Calculated properties

With r2SCAN+rVV10, we obtain for SnTaO3F (Pc) a net magnetic moment μ of 0.00 μB/atom. With r2SCAN, we obtain for BaMn2Ge2O7 (Cmcm) a net magnetic moment μ of 0.00 μB/atom. With r2SCAN+rVV10, we obtain for K2NaBP2 (P4/mbm) a net magnetic moment μ of 0.00 μB/atom. Calculations on Ir2FeGa (Fm-3m) with r2SCAN yield a net magnetic moment μ of 1.14 μB/atom. Calculations on HoCu3Cl6 (P31m) with r2SCAN (remark: 4f moments left out) yield a net magnetic moment μ of 0.00 μB/atom. With rev-vdW-DF2, we obtain for InSCl (R-3m) a net magnetic moment μ of 0.00 μB/atom. With r2SCAN+rVV10, we obtain for Cs6HgSe4 (P63mc) a net magnetic moment μ of 0.00 μB/atom. With r2SCAN+rVV10, we obtain for TlCa2AsTe4 (Cm) a net magnetic moment μ of 0.00 μB/atom.